First-principles data

The (100) surface of CdZn2S2Se (Imm2) (8.0 Å film) was studied in HSE06@PBE, where its ionisation energy equals 6.58 eV. Within DFT (PBE), ordered Sn0.25Si0.25Ge0.5 (P3m1, no. 156) is found to have a volume per atom of 26.1 Å^3/atom. InAl2Sb3 (P3m1, no. 156) was studied in PBEsol+D3 (remark: doubtful: it includes the strain energy of another functional's geometry), where its E_form equals -0.08 eV atom⁻¹. A (100)-oriented film of MnP (about 8 Å thick, with tellurium in place of the outermost phosphorus) was studied in DFT (r2SCAN) (remark: doubtful), where its work function Φ equals 4.29 eV. Within DFT (PBE), ordered In0.2Ga0.4Al0.4As(010) surface (Cm, no. 8) (8.2-Å-thick slab) is found to have a surface energy of 0.57 J/m^2. A 2D form of ordered GaSe0.5S0.5 (R3m, no. 160) (2 layers thick) was studied in PBE+D3(BJ), where its reciprocal of the direction-averaged inverse hole effective mass equals 3.290 m_e. Within RPBE, a neutral Pt vacancy in V6PtSi (Pm-3) (32-atom cell, from the pure elements) (remark: doubtful: it includes the strain energy of another functional's geometry) is found to have an energy of formation of 4.19 eV. Within DFT (r2SCAN), a Fe substitutional in fcc Ru (on 1 of 27 sublattice sites) is found to have a DOS within ~0.4 eV of EF of 0.989 states/eV per atom, a spin polarisation near the Fermi level of -1.76 %, a total spin magnetic moment of the cell of 1.871 μ_B and a largest atomic spin magnetic moment of 2.797 μ_B. GdInN2 (R-3m, no. 166) was studied in DFT (r2SCAN), where its conduction-band effective mass equals 0.16 m_e. A neutral vacant Sc site (site 1 of 2) in ordered Sc0.8Al0.2N (C2/m, no. 12) (30-atom supercell) was studied in TPSS, where its computed widest band gap in the vicinity of the Fermi level equals 0.775 eV and its computed HOMO-LUMO gap equals 0.000 eV. AlCu(11-20) surface (P-6m2, no. 187) (8.3-Å-thick slab) was studied in DFT (PBEsol), where its DOS within ~0.2 eV of EF equals 0.367 states/eV per atom. Within DFT-LDA, a 2D form of Hf2ZrS5Te is found to have an ionisation energy of 5.41 eV. Within DFT (PBEsol), a neutral vacant Al site (next to 1 As and 3 Sb) in ordered Ga0.5Al0.5As0.75Sb0.25 (R3m, no. 160) (32 atoms per supercell, pure elements as reference) (remark: doubtful: it includes the strain energy of another functional's geometry) is found to have an energy of formation of 2.17 eV. Within PBE+D3(BJ), 2H β-GaSe is found to have an E_form of -0.57 eV atom⁻¹. In the lab, GaSe (phase not stated) shows a formation enthalpy of -35 kcal/mol (298 K, combustion calorimetry). Within HSE06@PBE, the (100) surface of tetragonal ZrOS (P4/nmm) (9.0 Å film) is found to have a computed smallest direct gap of 2.682 eV. A neutral In vacancy (next to 4 Sb) in InAlSbAs (P3m1) (36-atom cell) was studied in DFT (r2SCAN), where its average outward displacement of the defect's nearest neighbors equals -0.535 angstrom and its largest host-atom relaxation distance equals 0.629 angstrom.